Computed values

Calculations on AlGa2InO6 (space group #146) (uniaxial strain ∥ [0001]: +0.5%) with PBEsol yield a strain energy per atom of 0.160 meV per atom and a uniaxial stress (+ tensile, − compressive) of 1.271 GPa.
Calculations on In2SeS (space group P-6m2) (+3% biaxial strain in the (0001) plane) with PET-MAD-S 1.6+D3(BJ) (machine-learned potential) yield a strain energy per atom of 12.88 meV per atom and a mean in-plane stress (negative in compression) of 2.333 GPa.